Simulation summary

HSE06 hybrid DFT gives iridium incorporated on the germanium sublattice (IrGe) in α-germanium monotelluride (R3m) (remark: a further charge may be stable; this method missed its lab check) a maximum stable charge state of 1 e and a minimum stable charge state of -3 e.
HSE06 hybrid DFT gives tin incorporated on the gallium sublattice (SnGa) in zinc-blende gallium antimonide (F-43m) (remark: this method missed its lab check) a maximum stable charge state of 1 e and a minimum stable charge state of 0.00 e.
r2SCAN with HSE06 band edges gives a hydrogen interstitial defect (H(i)) in cuprite (dicopper oxide) a maximum stable charge state of 1 e and a minimum stable charge state of -1 e.
DD-RSH-CAM gives interstitial N in C (Fd-3m) (remark: a lower state may be missing; this method missed its lab check) a maximum stable charge state of 1 e and a minimum stable charge state of -1 e.
r2SCAN with HSE06 band edges gives interstitial P in beta-Ga2O3 (C2/m) (remark: a lower state may be missing) a maximum stable charge state of 5 e and a minimum stable charge state of -1 e.
DD-RSH-CAM predicts that interstitial Ru in cubic SrTiO3 (Pm-3m) (remark: a lower state may be missing; a further charge may be stable; this method missed its lab check) has a maximum stable charge state of 4 e and a minimum stable charge state of 0.00 e.
HSE06 hybrid DFT gives S on P's site in zinc-blende BP (F-43m) (remark: a further charge may be stable; this method missed its lab check) a maximum stable charge state of 1 e and a minimum stable charge state of 0.00 e.
HSE06 hybrid DFT gives nitrogen incorporated on the sulfur sublattice (NS) in rhombohedral molybdenum(IV) sulfide (on the 3a site with 3 Mo neighbours at a mean 2.40 Å) (remark: not checked against measurements) a maximum stable charge state of 0.00 e and a minimum stable charge state of -1 e.
r2SCAN+rVV10 with HSE06 band edges predicts that rhenium incorporated on the tungsten sublattice (ReW) in 2H-tungsten diselenide (P6_3/mmc) has a maximum stable charge state of 1 e.
r2SCAN with HSE06 band edges predicts that Y on Li's site in ferroelectric LiTaO3 (R3c) (remark: a further charge may be stable) has a maximum stable charge state of 2 e and a minimum stable charge state of 1 e.
DD-RSH-CAM predicts that Zn on Ge's site in GeSi3 (P-4m2) (an ordered alloy) (remark: a further charge may be stable; this method missed its lab check) has a maximum stable charge state of 0.00 e.
HSE06 hybrid DFT predicts that interstitial O in monoclinic As2Se3 (P21/c) (remark: a further charge may be stable; a lower state may be missing; this method missed its lab check) has a maximum stable charge state of 0.00 e and a minimum stable charge state of -2 e.
r2SCAN+rVV10 with HSE06 band edges gives arsenic incorporated on the nitrogen sublattice (AsN) in h-boron nitride (P6_3/mmc) a maximum stable charge state of 1 e and a minimum stable charge state of -1 e.
DD-RSH-CAM predicts that Hf on Si's site in Si2ON2 (Cmc21) has a maximum stable charge state of 1 e.
r2SCAN+rVV10 with HSE06 band edges predicts that nitrogen incorporated on the tellurium sublattice (NTe) in rhombohedral antimony tritelluride (on the 6c site with 3 Sb neighbours at a mean 3.00 Å) (remark: this method missed its lab check) has a maximum stable charge state of 0.00 e and a minimum stable charge state of -1 e.
HSE06 hybrid DFT predicts that lithium incorporated on the tin sublattice (LiSn) in rutile stannic oxide (P4_2/mnm) (remark: a further charge may be stable) has a maximum stable charge state of 0.00 e and a minimum stable charge state of -3 e.
HSE06 hybrid DFT gives a titanium interstitial defect (Ti(i)) in cubic ordered In0.75Al0.25As (P-43m) (an ordered alloy) (remark: a lower state may be missing; a further charge may be stable; this method missed its lab check) a maximum stable charge state of 3 e and a minimum stable charge state of 0.00 e.
r2SCAN with HSE06 band edges predicts that an aluminum interstitial defect (Al(i)) in orthorhombic silicon carbodiimide nitride (Aea2) (remark: a lower state may be missing; a further charge may be stable) has a maximum stable charge state of 3 e.
HSE06 hybrid DFT predicts that Ba on Y's site in cubic Y2O3 (Ia-3) (on the 8a site with 6 O neighbours at a mean 2.28 Å) (remark: not checked against measurements) has a maximum stable charge state of 1 e and a minimum stable charge state of -1 e.
r2SCAN with HSE06 band edges gives a palladium interstitial defect (Pd(i)) in B-tantalum(V) oxide (remark: a further charge may be stable; a lower state may be missing) a maximum stable charge state of 4 e and a minimum stable charge state of 0.00 e.
HSE06 hybrid DFT gives scandium incorporated on the hafnium sublattice (ScHf) in orthorhombic hafnium dioxide (Pca2_1) (remark: not checked against measurements) a maximum stable charge state of 1 e and a minimum stable charge state of -1 e.
r2SCAN with HSE06 band edges gives aluminum incorporated on the calcium sublattice (AlCa) in cubic calcium fluoride (remark: this method missed its lab check) a maximum stable charge state of 1 e and a minimum stable charge state of -1 e.
r2SCAN with HSE06 band edges predicts that P on Zr's site in HfZrO4 (P-1) (an ordered alloy) (remark: this method missed its lab check) has a maximum stable charge state of 1 e and a minimum stable charge state of -1 e.
DD-RSH-CAM predicts that scandium incorporated on the magnesium sublattice (ScMg) in orthorhombic ordered Mg0.5Zn0.5O (Pmc2_1) (an ordered alloy) (remark: a further charge may be stable; this method missed its lab check) has a maximum stable charge state of 1 e and a minimum stable charge state of 0.00 e.
r2SCAN with HSE06 band edges gives phosphorus incorporated on the silicon sublattice (PSi) in hafnon (hafnium orthosilicate) (remark: a further charge may be stable; this method missed its lab check) a maximum stable charge state of 1 e and a minimum stable charge state of -1 e.
r2SCAN with HSE06 band edges predicts that a palladium interstitial defect (Pd(i)) in beta-silicon nitride (P6_3/m) (remark: a lower state may be missing; a further charge may be stable) has a maximum stable charge state of 2 e and a minimum stable charge state of -2 e.
r2SCAN with HSE06 band edges gives indium incorporated on the boron sublattice (InB) in monoclinic Al7BN8 (Cm) (an ordered alloy) (remark: a charge may not be stable) a maximum stable charge state of 0.00 e.
HSE06 hybrid DFT predicts that titanium incorporated on the zinc sublattice (TiZn) in wurtzite zinc(II) oxide (P6_3mc) (remark: a further charge may be stable; this method missed its lab check) has a maximum stable charge state of 2 e and a minimum stable charge state of 0.00 e.
HSE06 hybrid DFT gives lanthanum incorporated on the lithium sublattice (LaLi) in ferroelectric LN (remark: the carriers may be the host's own; a charge may not be stable; a further charge may be stable) a maximum stable charge state of 3 e.
r2SCAN with HSE06 band edges predicts that tin incorporated on the magnesium sublattice (SnMg) in rock-salt magnesia (remark: a further charge may be stable) has a maximum stable charge state of 2 e and a minimum stable charge state of 0.00 e.
HSE06 hybrid DFT predicts that Se on C's site in 3C-SiC (F-43m) (remark: a further charge may be stable) has a maximum stable charge state of 2 e and a minimum stable charge state of 0.00 e.
HSE06 hybrid DFT gives arsenic incorporated on the silicon sublattice (AsSi) in FeSi-type ruthenium monosilicide (P2_13) (remark: a further charge may be stable; this method missed its lab check) a maximum stable charge state of 1 e and a minimum stable charge state of 0.00 e.